DFT results

At the DFT-r2SCAN level, Tb6ScMg22 (No. 160) shows a density of 3.51 g/cm³, an energy above competing phases of 41 meV/atom and a states at Fermi level of 0.69 per eV per atom.

According to r2SCAN+rVV10, Cs8PdI6 (No. 221) has a magnetic moment of 0.00 μB per atom.

At the r2SCAN+rVV10 level, the (11-20) facet of Cs2Au (No. 194) shows a surface energy of 0.05 J/m².

According to DFT-r2SCAN, Hf5NiSb3 (No. 193) has a density of 12.17 g/cm³, an energy above competing phases of 11 meV/atom, a cohesive energy of 5.48 eV/atom and a states at Fermi level of 0.60 per eV per atom.